DFT results

amorphous SiO2 with 4.1 OH per nm², surface O atom (bonded to Si, and to Ta of the adsorbate; level with the adsorbate-free surface's top heavy atom; one of 2 alike) beside the adsorbed product of the step O-H* + O-TaCl4* → (O)2TaCl3* + HCl (earlier: TaCl5 binds at O-H and loses Cl as HCl), coverage 0.69 per nm²; r2SCAN ΔSCF on r2SCAN+rVV10 geometries (remark: its lab check passed, but had no case like this; one small patch, and a learned potential made the glass; the surface is metastable, as it has a lower form; the product may have lower forms); O 1s core ionization energy (relative to the vacuum level of the surface with no adsorbate, calibrated using one experimental peak) 537.62 eV; O 1s core-level shift with respect to the substrate line -0.58 eV; initial-state contribution to the O 1s core-level shift relative to the substrate peak 0.17 eV; final-state relaxation term in BE(O 1s) − BE(substrate O 1s) -0.75 eV